Simulation summary

Calculations on Mg4Pt3 (space group R-3m) with WC yield a calculated energy band gap of 0.0 eV.
With r²SCAN, we obtain for the (10$\bar{1}$0) Nb$_{2}$ZnAl$_{3}$ surface (space group No. 194) (8.9 Å film) a calculated energy band gap of 0.0 eV.
Calculations on a sheet of ZrSSe (space group P2/m) (2 layers) with HSE06+D3 yield a calculated energy band gap of 1.3 eV. When ZrSSe (P-3m1) is measured, the band gap is 1.46 eV (single crystal, n-type, approximate).
With HSE, we obtain for the (100) Ti$_{6}$RhCu surface (space group No. 139) (4.3 Å film) a calculated energy band gap of 0.0 eV.
With HISS+SOC, we obtain for the (001) SrScAgTe$_{3}$ surface (space group No. 11) (9.5 Å film) a calculated energy band gap of 1.9 eV.
With HSE, we obtain for Mg$_{2}$IrAl$_{3}$ (space group No. 194) a calculated energy band gap of 0.0 eV.
Calculations on the (001) NiAuSn$_{4}$ surface (space group No. 14) (6.6 Å film) with HSE yield a calculated energy band gap of 0.0 eV.
With HSE06@PBE, we obtain for the (100) surface of GaAlN2 (space group Pca21) (5.4 Å film) a calculated energy band gap of 3.4 eV.